Simulation summary

compound & space group & functional & remark & GaNbO4–GaTaO4 mixing energy (C2/m endmembers as reference) [meV/atom] \\
\hline
monoclinic ordered GaTa0.5Nb0.5O4 & Cm, monoclinic & r2SCAN+D3(BJ) & doubtful: it includes the strain energy of another functional's geometry & 0.148 \\